Computed values

r2SCAN+SOC predicts that tetragonal MnNiPt6 (P4/mmm) has a magnetocrystalline anisotropy K of 0.71 MJ/m³ and a magnetocrystalline anisotropy (MCA) of 0.26 meV per magnetic atom. DFT-r2SCAN gives cubic Cr4CuRhSe8 (F-43m) a N(EF) of 0.29 per eV per atom and a bare Sommerfeld coefficient of 9.4 mJ/(mol K²). HSE06+SOC gives the AlxGa1−xN (x = 0.1875)/InxAl1−xN (x = 0.3125) heterojunction (substrate: GaN(10−10)) (remark: this method failed a lab check: barrier for holes) a valence band offset (Al0.1875Ga0.8125N relative to In0.3125Al0.6875N) of 0.101 eV. r2SCAN+SOC gives holes in hexagonal OSb2Sr2Zn2 (P63/mmc) (remark: The undoped crystal's own electrons and holes change the coefficient by 10 μV/K or more up to 10¹⁸ per cm³ at 900 K, and the second set's often at heavier doping and lower temperature too. Those values hang on the gap, and on giving electrons and holes the same relaxation time. r2SCAN usually makes a gap too narrow. HSE06 gives these bands a gap of 0.94 eV) a (S²σ/τ)_max at T = 600 K subject to abs(S) ≥ 100 μV/K of 6.9 ×10¹⁰ W/(m K² s). DFT-r2SCAN predicts that the 193Ir Mössbauer spectrum of Sr2IrPdGa4 (Amm2) has a nuclear quadrupole splitting of Ir of 3.13 mm/s, a zz component of the Ir electric-field-gradient tensor in its principal axis system of 20.1 ×10²¹ V/m² and an asymmetry parameter η of the Ir EFG tensor of 0.22. DFT-r2SCAN gives the 197Au Mössbauer spectrum of tetragonal Au2Pd9Sn (P4/mmm) a nuclear quadrupole splitting of Au of 0.10 mm/s, a zz component of the Au electric-field-gradient tensor in its principal axis system of 0.99 ×10²¹ V/m² and an asymmetry parameter η of the Au EFG tensor of 0.00. DFT-r2SCAN predicts that rhombohedral F6HgSr (R-3m) has a zz component of the Hg electric-field-gradient tensor in its principal axis system of -10.8 ×10²¹ V/m² and an asymmetry parameter η of the Hg EFG tensor of 0.00. DFT-r2SCAN predicts that hexagonal Fe3Ir (P63/mmc) has a zz component of the Ir electric-field-gradient tensor in its principal axis system of -4.36 ×10²¹ V/m², an asymmetry parameter η of the Ir EFG tensor of 0.79, a magnitude of e²qQ/h at the Ir site of 86.1 MHz and a highest nuclear quadrupole resonance frequency of iridium of 47.3 MHz. HSE06+SOC predicts that holes in CuIn2AsS2 (I-4m2) has a (S²σ/τ)_max at T = 300 K subject to abs(S) ≥ 100 μV/K of 15 ×10¹⁰ W/(m K² s). DFT-r2SCAN gives monoclinic Au2Ba8InPd (P2/m) a magnitude of e²qQ/h at the Au site of 38.4 MHz and a highest nuclear quadrupole resonance frequency of gold of 21.7 MHz. r2SCAN+SOC predicts that monoclinic O5PSrV (C2/c) has a magnetocrystalline anisotropy K of 0.048 MJ/m³ and a magnetocrystalline anisotropy (MCA) of 0.029 meV per magnetic atom. r2SCAN+SOC predicts that tetragonal Au2InTi2 (P4/mbm) has a mL(Ti) with spins along the a direction of 0.016 Bohr magnetons. HSE06+SOC predicts that electrons in monoclinic C3H3KO3 (P21/c) has a thermoelectric power at 900 K and a carrier density of 1e+18 cm⁻³ of -754 uV/K, a thermoelectric power at 900 K and a carrier density of 1e+19 cm⁻³ of -556 uV/K, a thermoelectric power at 900 K and a carrier density of 1e+20 cm⁻³ of -358 uV/K and a thermoelectric power at 900 K and a carrier density of 1e+21 cm⁻³ of -166 uV/K. r2SCAN+SOC gives holes in monoclinic Ba2CaP2 (P21/c) a largest ratio of power factor to scattering time at 300 K of 9.1 ×10¹⁰ W/(m K² s), a largest ratio of power factor to scattering time at 600 K of 11 ×10¹⁰ W/(m K² s) and a largest ratio of power factor to scattering time at 900 K of 12 ×10¹⁰ W/(m K² s). DFT-r2SCAN gives orthorhombic AuCa (Cmcm) a zz component of the Au electric-field-gradient tensor in its principal axis system of 14.1 ×10²¹ V/m² and an asymmetry parameter η of the Au EFG tensor of 0.54. DFT-HSE06 gives an Al–C defect pair (AlSi–CO) in quartz (O2Si) (P3221) (remark: Al_Si–C_O(-1) is lower with its parts further apart) a (-1/-2) defect level above the top of the valence band of 6.08 eV and a (-1/-2) defect level below the bottom of the conduction band of 1.73 eV. r2SCAN with HSE06 band edges predicts that Al on Zn's site in Bi2ZnZrO6 (R3) (in the growth that favours it most) has a defect formation energy at mid-gap of 0.24 eV. r2SCAN shifted to the HSE06 gap gives triclinic F8HgLaNa2 (P-1) an optical absorption edge at 10 μm⁻¹ (direct transitions only) of 3.18 eV. DFT-r2SCAN predicts that monoclinic O5SSn (C2/c) (300 K) has a phonon frequency at 50% of cumulative κ_lat (grain size 100 nm) of 74 1/cm and a phonon frequency at 90% of cumulative κ_lat (grain size 100 nm) of 255 1/cm. DFT-r2SCAN predicts that orthorhombic ordered Hg0.5Zn0.5S (Pmn21) has a zz component of the Hg electric-field-gradient tensor in its principal axis system of -6.63 ×10²¹ V/m², an asymmetry parameter η of the Hg EFG tensor of 0.34, a magnitude of e²qQ/h at the Hg site of 62.1 MHz and a highest nuclear quadrupole resonance frequency of mercury of 31.6 MHz. r2SCAN with HSE06 band edges gives a Ga interstitial (Ga_i) in luzonite-type In0.25Ga0.75N (in equilibrium with the competing phases the host would decompose into) (remark: further charges may be stable) an E_f(q = +3, EF = E_VBM) of 0.10 eV. DFT-r2SCAN predicts that monoclinic CGe2Ir2La2 (C2/m) has a magnitude of e²qQ/h at the Ir site of 110 MHz and a highest nuclear quadrupole resonance frequency of iridium of 59.2 MHz. DFT-r2SCAN gives the 189Os Mössbauer spectrum of rhombohedral O6OsPbTl2 (R-3) an Os Mössbauer quadrupole coupling constant e²qQ of -1.09 mm/s, a zz component of the Os electric-field-gradient tensor in its principal axis system of -1.53 ×10²¹ V/m² and an asymmetry parameter η of the Os EFG tensor of 0.00. r2SCAN+rVV10 gives orthorhombic F4Te (P212121) a one-dimensional r.m.s. amplitude of vibration of tellurium atoms at 298 K of 0.115 angstrom and a one-dimensional r.m.s. amplitude of vibration of fluorine atoms at 298 K of 0.158 angstrom.